First-principles data

the gas-phase addition WO2Cl2 + N2H4 → WO(NH2NH)(OH)Cl2 / ωB97X-D3(BJ) / net atomic charge of W in the product from Hirshfeld population analysis: 0.70 e
the gas-phase reaction WF6 + Si(O)(OSiH3)2 → W(OSiF(OSiH3)2)F5, second reactant: a molecular model of a silanone, which is an Si=O; surface modeled: silica / ωB97X-D3(BJ) / net atomic charge of W in the product from Hirshfeld population analysis: 0.98 e / Hirshfeld atomic charge of the silicon at the reaction centre in the product: 0.65 e